First-principles data

At the r2SCAN+rVV10 level, initially clean GaAs(110) with 0.7 adsorbed HBr molecules per nm² (lateral cell area of 1.35 nm²) (remark: from a provisional projection) shows a back-bond strength as mean ICOHP before modification, Ga–As bonds that stay intact at surface Ga bonding to 1 added Br of -5.45 eV and a bond-averaged ICOHP for intact back bonds from surface Ga with 1 added Br to neighboring As, after modification of -4.80 eV.